Calculated properties

Within r2SCAN, W5B4C (space group #115) is found to have a magnetic moment of 0.00 μB per atom.